compound  case  method  remark  e²qQ/h for ¹⁷O [MHz]  Voronoi spin population of the atom [electrons]
α-quartz SiO$_{2}$  N$_{\mathrm{O}}$–As$_{\mathrm{Si}}$ pair, charge -1, spin 1/2, about C1 symmetry, nucleus: O with 1 Si at 1.61 Å and 1 As at 1.80 Å, 1.8 Å from the atom with the most spin  r2SCAN on HSE06 geometries  this charge is never the stable one  -7.00  0.029